Computed values

Calculations on IrRhP6 (C2/m) with r²SCAN yield a Pugh's ductility index (B/G) of 1.46, a longitudinal acoustic velocity of 7.32 km/s, a shear wave velocity of 4.38 km/s, an average speed of sound of 4.85 km/s, a T_Debye of 570 K and a minimum lattice thermal conductivity κ_min of 1.4 W/m-K. With r²SCAN, we obtain for Sn5Ni5NbTi4 (R3m) (remark: metallic, and in good metals electrons carry most of the heat) a Pugh's ductility index (B/G) of 1.85, a longitudinal acoustic velocity of 5.68 km/s, a shear wave velocity of 3.18 km/s, an average speed of sound of 3.54 km/s, a T_Debye of 408 K and a minimum lattice thermal conductivity κ_min of 1.0 W/m-K. Calculations on Ga4Ru5Mn (P4/mmm) with r²SCAN (remark: metallic, and in good metals electrons carry most of the heat) yield a Pugh's ductility index (B/G) of 2.01, a longitudinal acoustic velocity of 5.97 km/s, a shear wave velocity of 3.27 km/s, an average speed of sound of 3.64 km/s, a T_Debye of 456 K and a minimum lattice thermal conductivity κ_min of 1.2 W/m-K. With r2SCAN+rVV10, we obtain for Bi4SeS5 (C2/m) a Pugh's ductility index (B/G) of 1.69, a longitudinal acoustic velocity of 3.05 km/s, a shear wave velocity of 1.75 km/s, an average speed of sound of 1.95 km/s, a T_Debye of 191 K and a minimum lattice thermal conductivity κ_min of 0.40 W/m-K. With r²SCAN, we obtain for Mo2Nb2Zr (Cmcm) (remark: metallic, and in good metals electrons carry most of the heat) a Pugh's ductility index (B/G) of 4.24, a longitudinal acoustic velocity of 5.09 km/s, a shear wave velocity of 2.16 km/s, an average speed of sound of 2.44 km/s, a T_Debye of 278 K and a minimum lattice thermal conductivity κ_min of 0.77 W/m-K. With r²SCAN, we obtain for ZnAgSr6 (I4/mmm) (remark: metallic, and in good metals electrons carry most of the heat) a Pugh's ductility index (B/G) of 1.62, a longitudinal acoustic velocity of 3.05 km/s, a shear wave velocity of 1.77 km/s, an average speed of sound of 1.97 km/s, a T_Debye of 168 K and a minimum lattice thermal conductivity κ_min of 0.30 W/m-K. Calculations on Ga3In2Pd (P63/mmc) with r²SCAN (remark: metallic, and in good metals electrons carry most of the heat) yield a Pugh's ductility index (B/G) of 3.79, a longitudinal acoustic velocity of 3.48 km/s, a shear wave velocity of 1.54 km/s, an average speed of sound of 1.74 km/s, a T_Debye of 194 K and a minimum lattice thermal conductivity κ_min of 0.51 W/m-K. Calculations on Sn3Rh4Mg (I4/mmm) with r²SCAN (remark: metallic, and in good metals electrons carry most of the heat) yield a Pugh's ductility index (B/G) of 3.07, a longitudinal acoustic velocity of 4.76 km/s, a shear wave velocity of 2.27 km/s, an average speed of sound of 2.55 km/s, a T_Debye of 299 K and a minimum lattice thermal conductivity κ_min of 0.80 W/m-K. Calculations on La2Rh3PdAs4 (P-4m2) with r²SCAN (remark: metallic, and in good metals electrons carry most of the heat) yield a Pugh's ductility index (B/G) of 3.01, a longitudinal acoustic velocity of 4.71 km/s, a shear wave velocity of 2.26 km/s, an average speed of sound of 2.54 km/s, a T_Debye of 284 K and a minimum lattice thermal conductivity κ_min of 0.72 W/m-K. Calculations on AuRh2La2Si3 (Amm2) with r²SCAN (remark: metallic, and in good metals electrons carry most of the heat) yield a Pugh's ductility index (B/G) of 1.86, a longitudinal acoustic velocity of 5.14 km/s, a shear wave velocity of 2.88 km/s, an average speed of sound of 3.20 km/s, a T_Debye of 354 K and a minimum lattice thermal conductivity κ_min of 0.84 W/m-K. With r²SCAN, we obtain for Mg2Sr2Ba3 (R-3m) (remark: metallic, and in good metals electrons carry most of the heat) a Pugh's ductility index (B/G) of 1.73, a longitudinal acoustic velocity of 2.69 km/s, a shear wave velocity of 1.54 km/s, an average speed of sound of 1.71 km/s, a T_Debye of 140 K and a minimum lattice thermal conductivity κ_min of 0.24 W/m-K. Calculations on Gd3ScO6 (Cmc21) with r²SCAN yield a Pugh's ductility index (B/G) of 2.31, a longitudinal acoustic velocity of 5.55 km/s, a shear wave velocity of 2.91 km/s, an average speed of sound of 3.25 km/s, a T_Debye of 401 K and a minimum lattice thermal conductivity κ_min of 1.1 W/m-K. With r²SCAN, we obtain for FeMn3La2Si4 (P-4m2) (remark: metallic, and in good metals electrons carry most of the heat) a Pugh's ductility index (B/G) of 1.25, a longitudinal acoustic velocity of 5.79 km/s, a shear wave velocity of 3.61 km/s, an average speed of sound of 3.97 km/s, a T_Debye of 452 K and a minimum lattice thermal conductivity κ_min of 1.1 W/m-K. With r2SCAN+rVV10, we obtain for C16H12CdN10S2 (P-1) a Pugh's ductility index (B/G) of 2.52, a longitudinal acoustic velocity of 3.56 km/s, a shear wave velocity of 1.81 km/s, an average speed of sound of 2.03 km/s, a T_Debye of 269 K and a minimum lattice thermal conductivity κ_min of 0.79 W/m-K. Calculations on SnHPO4 (P21/c) with r2SCAN+rVV10 yield a Pugh's ductility index (B/G) of 1.89, a longitudinal acoustic velocity of 3.72 km/s, a shear wave velocity of 2.07 km/s, an average speed of sound of 2.31 km/s, a T_Debye of 296 K and a minimum lattice thermal conductivity κ_min of 0.81 W/m-K. Calculations on MgAg2SrF6 (P21/c) with r²SCAN yield a Pugh's ductility index (B/G) of 3.44, a longitudinal acoustic velocity of 4.49 km/s, a shear wave velocity of 2.06 km/s, an average speed of sound of 2.32 km/s, a T_Debye of 284 K and a minimum lattice thermal conductivity κ_min of 0.81 W/m-K. Calculations on Sc4NiRh2 (R-3m) with r²SCAN (remark: metallic, and in good metals electrons carry most of the heat) yield a Pugh's ductility index (B/G) of 2.61, a longitudinal acoustic velocity of 5.38 km/s, a shear wave velocity of 2.71 km/s, an average speed of sound of 3.04 km/s, a T_Debye of 343 K and a minimum lattice thermal conductivity κ_min of 0.87 W/m-K. With r2SCAN+rVV10, we obtain for GeAsSe (C2/m) a Pugh's ductility index (B/G) of 1.59, a longitudinal acoustic velocity of 3.13 km/s, a shear wave velocity of 1.83 km/s, an average speed of sound of 2.03 km/s, a T_Debye of 207 K and a minimum lattice thermal conductivity κ_min of 0.44 W/m-K. Calculations on L12 Ni3Co (Pm-3m) with r²SCAN (remark: metallic, and in good metals electrons carry most of the heat) yield a Pugh's ductility index (B/G) of 2.32, a longitudinal acoustic velocity of 6.06 km/s, a shear wave velocity of 3.17 km/s, an average speed of sound of 3.54 km/s, a T_Debye of 480 K and a minimum lattice thermal conductivity κ_min of 1.4 W/m-K. Calculations on Al9Fe3Y (C2/m) with r²SCAN (remark: metallic, and in good metals electrons carry most of the heat) yield a Pugh's ductility index (B/G) of 1.32, a longitudinal acoustic velocity of 7.28 km/s, a shear wave velocity of 4.47 km/s, an average speed of sound of 4.93 km/s, a T_Debye of 595 K and a minimum lattice thermal conductivity κ_min of 1.5 W/m-K. With r²SCAN, we obtain for Rh4TiLa2Sb3 (P-4m2) (remark: metallic, and in good metals electrons carry most of the heat) a Pugh's ductility index (B/G) of 3.21, a longitudinal acoustic velocity of 4.50 km/s, a shear wave velocity of 2.11 km/s, an average speed of sound of 2.38 km/s, a T_Debye of 256 K and a minimum lattice thermal conductivity κ_min of 0.63 W/m-K. With r²SCAN, we obtain for AuBiOS (C2/m) a Pugh's ductility index (B/G) of 1.81, a longitudinal acoustic velocity of 2.99 km/s, a shear wave velocity of 1.68 km/s, an average speed of sound of 1.87 km/s, a T_Debye of 210 K and a minimum lattice thermal conductivity κ_min of 0.50 W/m-K. Calculations on YFeGe2 (P21/m) with r²SCAN (remark: metallic, and in good metals electrons carry most of the heat) yield a Pugh's ductility index (B/G) of 2.33, a longitudinal acoustic velocity of 4.72 km/s, a shear wave velocity of 2.47 km/s, an average speed of sound of 2.76 km/s, a T_Debye of 312 K and a minimum lattice thermal conductivity κ_min of 0.77 W/m-K. With r²SCAN, we obtain for TiMnFe4 (F-43m) (remark: metallic, and in good metals electrons carry most of the heat) a Pugh's ductility index (B/G) of 1.79, a longitudinal acoustic velocity of 6.20 km/s, a shear wave velocity of 3.51 km/s, an average speed of sound of 3.90 km/s, a T_Debye of 495 K and a minimum lattice thermal conductivity κ_min of 1.3 W/m-K.